Calculated properties

At the revTPSS level, a neutral Si interstitial in 6R-CaSi2 (R-3m) (24-atom cell) shows a density of states N(E) averaged over approximately EF ± 0.4 eV of 0.244 states/eV per atom.

According to r2SCAN meta-GGA, Pt2AgZn (Pmmm) (under +1% of biaxial strain in the (100) plane ({100} on the underlying tetragonal axes)) has a density of states N(E) averaged over approximately EF ± 0.4 eV of 0.334 states/eV per atom.

At the rev-vdW-DF2 level, a neutral Si-site vacancy (site 2 of 4) in SnSi4Ge5 (No. 8) (30 atoms per supercell) shows a density of states N(E) averaged over approximately EF ± 0.4 eV of 0.209 states/eV per atom.

At the DFT (PBE) level, a neutral Ir-site vacancy in TiIrSi (No. 62) (24 atoms per supercell) (remark: doubtful: the average over energy may be far from the value at the Fermi level itself, and can even change the other way) shows a density of states N(E) averaged over approximately EF ± 0.4 eV of 0.671 states/eV per atom.

According to DFT-LDA, ThPt2Si2 (No. 71) (at a (100) biaxial strain of -1.2%) has a density of states N(E) averaged over approximately EF ± 0.4 eV of 0.517 states/eV per atom.

At the DFT (PBE) level, AlIn3Ga2Te4S4 (No. 6) shows a density of states N(E) averaged over approximately EF ± 0.4 eV of 0.186 states/eV per atom.

At the WC level, Zr3Pd4Si2 (No. 189) shows a density of states N(E) averaged over approximately EF ± 0.4 eV of 0.578 states/eV per atom.

At the DFT-LDA level, GeSi8C3 (No. 156) shows a density of states N(E) averaged over approximately EF ± 0.4 eV of 0.218 states/eV per atom.

According to DFT (PBEsol), Na3AgIn2 (Fd-3m) (remark: doubtful) has a density of states N(E) averaged over approximately EF ± 0.4 eV of 0.337 states/eV per atom.

According to DFT (PBEsol), the neutral O interstitial in δ-molybdenum mononitride (No. 186) (32 atoms per supercell) has a density of states N(E) averaged over approximately EF ± 0.4 eV of 0.422 states/eV per atom.

At the r2SCAN meta-GGA level, rock salt hafnium mononitride shows a density of states N(E) averaged over approximately EF ± 0.4 eV of 0.273 states/eV per atom.

At the DFT-LDA level, Au on the Pt site in FeCoPtNi (No. 47) (doped with 25% gold and biaxially strained by -1% in the (001) plane (tetragonal {001})) shows a density of states N(E) averaged over approximately EF ± 0.4 eV of 0.905 states/eV per atom, a spin polarization near the Fermi level of -49.91 %, a total magnetic moment per cell of 21.67 Bohr magnetons and a largest local spin magnetic moment μ_spin of 2.885 Bohr magnetons.